Computed values

| Crystal | Theory | Remark | log10 of the thermal desorption rate constant k_des in s⁻¹ at 200 °C | log10 of the thermal desorption rate constant k_des in s⁻¹ at 300 °C | log10 of the thermal desorption rate constant k_des in s⁻¹ at 400 °C |
|---|---|---|---|---|---|
| HI_ads on ruthenium (0001) | detailed balance with unit sticking on optB88-vdW//rev-vdW-DF2 | the same calculation in rev-vdW-DF2 missed its lab check on binding energies; some starts fell apart, so it may be short-lived | 6.8 | 8.1 | 9.0 |